Simulation summary

Within RPBE, the (001) face of SmPdSb<sub>2</sub> (P4/nmm, no. 129) is found to have an E<sub>ads</sub> of CH<sub>3</sub> (RPBE) of 0.91 eV, an energy of carbon adsorption with the revised Perdew–Burke–Ernzerhof (RPBE) functional of 3.82 eV and a RPBE-calculated ΔE<sub>ads</sub>(C) − ΔE<sub>ads</sub>(CH<sub>3</sub>) of 2.90 eV.
Within r²SCAN+rVV10, GaAlPS (R3m, no. 160) is found to have a formation energy from the elements of -0.79 eV per atom.
Within our DFT code (PBEsol), Si: the Si(001) surface with 3 N and 2 H added, structure c9813e is found to have an E − E<sub>initial</sub> of -0.45 eV.
Within VASP (PBEsol with hybrid band edges), GaP grown in a hydrogen ambient (10^−1 bar, 720 °C, anion share 0.5) with Mg at a doping level of 10^17.6 cm⁻³ and given a post-growth anneal at 550 °C is found to have a log₁₀ of the hole density in cm⁻³ of 17.51, an acceptor energy level of 0.0392 eV and a solute supersaturation Δμ of 0.136 eV.
SrLu2O4 (Fd-3m) was studied in DFT (r2SCAN), where its r2SCAN-calculated ε<sub>inf</sub> equals 3.61.
Within DFT (r2SCAN), RbBaBiF<sub>6</sub> (P3, no. 143) is found to have a formation energy from the elements of -3.25 eV per atom.
Within VASP (PBEsol with hybrid band edges), GaAs grown in a hydrogen ambient (10^−2 bar, 1000 °C, anion share 0.8) with Zn at a doping level of 10^20.7 cm⁻³ and given a post-growth anneal at 500 °C is found to have a log₁₀ of the hole density in cm⁻³ of 20.37, a log₁₀(solubility/cm⁻³) of 20.49 and a solute supersaturation Δμ of 0.0563 eV.
Within r²SCAN+rVV10, Rb3B2C6 (R-3m) is found to have a crystallographic density D<sub>x</sub> of 1.77 g/cc, a cohesive energy per atom of 5.64 eV per atom and a N(E<sub>F</sub>) of 0.353 per eV per atom.
Within DFT (r2SCAN), the (331) face of LiCuSb (F-43m, no. 216) is found to have a surface formation energy of 0.81 J m⁻².
Within r²SCAN+rVV10, the (11-1) face of PbMgI<sub>4</sub> (P2/m, no. 10) is found to have a surface formation energy of 0.22 J m⁻².
The (11-20) face of BaCeN<sub>2</sub> (P6<sub>3</sub>/mmc, no. 194) was studied in r²SCAN+rVV10, where its ionization potential (IP) equals 1.94 eV.
GaAs, doped with 10^16.1 cm⁻³ Be, grown at 750 °C with anion share 0.2 and 10^−1 bar of hydrogen, annealed at 400 °C was studied in VASP (PBEsol) (remark: in holes, at the solubility limit), where its log10 of the doping limit in cm⁻³ equals 20.33.
Within r²SCAN+rVV10, ThRh (Cmcm) is found to have a magnetization M of 0.00 μ_B/atom.
Within Quantum ESPRESSO (PBE), a cubic (3C) C drift region of thickness 21 µm and dopant density 2 × 10^15 cm^-3 is found to have a V<sub>BD</sub> of 3710 V, an E<sub>crit</sub> of 2.42 MV/cm and an impact ionisation threshold for holes of 6.30 eV.
InOBr (Pmmn) was studied in hybrid DFT (HSE06), where its computed VBM–CBM gap equals 3.32 eV.
Within DFT (r2SCAN), Ba<sub>2</sub>Pd<sub>3</sub>Ge (R-3m, no. 166) is found to have a volume of 22.1 Å³/atom.
MoO<sub>2</sub>Cl<sub>2</sub> (Fmm2, no. 42) was studied in hybrid DFT (HSE06), where its computed smallest direct gap equals 3.54 eV.
5% MoS<sub>2</sub>-alloyed WS<sub>2</sub>:Nb (N_Nb = 10^20.6 cm⁻³, T<sub>growth</sub> = 900 °C, anion share = 1) was studied in VASP (PBEsol with hybrid band edges) (remark: in holes, at the solubility limit), where its log10 of the doping limit in cm⁻³ equals 19.74.
Cu–0.15% Nb with a grain size of 90 nm and Σ5(310) grain boundaries was studied in DFT-PBE, where its Q<sub>GB</sub> (host metal, covered boundary) equals 1.41 eV and its E<sub>seg</sub> equals -1.40 eV.
Mo<sub>2</sub>SbS<sub>2</sub> (P2<sub>1</sub>/m, no. 11) was studied in DFT (r2SCAN), where its magnetization M equals 0.00 μ_B/atom.
Within DFT (r2SCAN), NaCl-type PuAs is found to have a formation energy from the elements of -1.41 eV per atom.
CsIr<sub>2</sub>Si<sub>2</sub> (I4/mmm, no. 139) was studied in DFT (r2SCAN), where its magnetization M equals 0.00 μ_B/atom.
Rh(HF<sub>2</sub>)<sub>3</sub> (R-3, no. 148) was studied in r²SCAN+rVV10, where its magnetization M equals 0.00 μ_B/atom.
Within DFT (r2SCAN), KSr<sub>5</sub>TaO<sub>8</sub> (Immm, no. 71) is found to have a crystallographic density D<sub>x</sub> of 5.01 g/cc, an energy relative to the most stable decomposition products of 23 meV/atom and a cohesive energy per atom of 5.67 eV per atom.